r2SCAN+rVV10 predicts that C₄HN₇O₃ [P2₁/c] has an effective mass of electrons along the crystallographic b axis of 5.1 m_e, an electron effective mass in a direction tilted 6 degrees from the a axis of 7.0 m_e and an electron effective mass me* at 6° from the (001) normal of 8.5 m_e.
HSE predicts that InFe₂Ba₃O₉ [P3̄m1] has a calculated bandgap Eg for a single spin orientation of 2.77 eV.
r²SCAN predicts that MgAmH₄ [Cmc2₁] has a number of 6d electrons per americium atom in filled states of 2.0, a normalized first moment of the occupied Am 6d projected density of states about EF of -4.82 eV, a number of 5f electrons per americium atom in filled states of 6.8, a normalized first moment of the occupied Am 5f projected density of states about EF of -0.77 eV, a number of 1s electrons per hydrogen atom in filled states of 1.3 and a normalized first moment of the occupied H 1s projected density of states about EF of -5.10 eV.
r²SCAN gives TiSbS₂ [C2/c] a width of the hyperbolic frequency range of 0.00 eV and a mean interband ε″ (800–2500 nm) of 24.
r2SCAN+rVV10 predicts that Sr2PdAs2 [C2/m] has a Drude plasma frequency of 2.42 eV, an RMS Fermi velocity of 3.60 ×10⁵ m/s, a bulk resistivity × electron mean free path of 34.6 ×10⁻¹⁶ Ω m², a lowest plasma frequency ωp of 0.94 eV, a maximum Drude plasma frequency of 3.67 eV and a product of resistivity and electron mean free path along the most favourable axis of 17.7 ×10⁻¹⁶ Ω m².
r²SCAN predicts that BiSn₂Au₆ [C2/c] has a calculated band gap with SOC of 0.00 eV.
r2SCAN+rVV10 gives C₂₆H₃₂N₂ [P1̄] an elastic constant C24 of 1.6 GPa, an elastic constant C25 of 1.0 GPa, an elastic constant C26 of -5.1 GPa, an elastic constant C34 of 1.4 GPa, an elastic constant C35 of -1.3 GPa and an elastic constant C36 of -2.0 GPa.
r²SCAN gives PtIrWNb [Pmmm] an enthalpy of formation of -0.47 eV atom⁻¹.